| Compound | Symmetry | Method | Formation energy [eV/atom] |
|---|---|---|---|
| Ra₇BaPt₂Te₂ | P3m1, no. 156 | r²SCAN+rVV10 | -0.9 |
| InTiGePSe6 | R3 | optB88-vdW | -0.5 |
| MgCo2 | Fd-3m | r²SCAN | 0.0 |
| Cu₃NiPd₂O₆ | Pmna, no. 53 | r²SCAN | -0.8 |
| Bi₃Mn₄InO₁₄ | R32, no. 155 | r²SCAN+U | -1.7 |
| Sr2La2Ge2O9 | P21/c | r²SCAN | -2.9 |
| Cs₂Zn₅As₄ | Cmcm, no. 63 | r²SCAN | -0.4 |
| wurtzite germanium carbide | P6₃mc, no. 186 | r²SCAN | 0.4 |